Ba6Mg5Ag (Cmmm) was studied in r2SCAN meta-GGA, where its states at the Fermi level per eV per atom of its element (Ba 5d) equals 1.06 and its states at the Fermi level per eV per atom of its element (Ag 4d) equals 0.028.
Within r2SCAN meta-GGA, Y3InO (I4/mmm) is found to have a states at the Fermi level per eV per atom of its element (Y 4d) of 0.74, a states at the Fermi level per eV per atom of its element (In 5s) of 0.014, a states at the Fermi level per eV per atom of its element (In 5p) of 0.22 and a states at the Fermi level per eV per atom of its element (O 2p) of 0.049.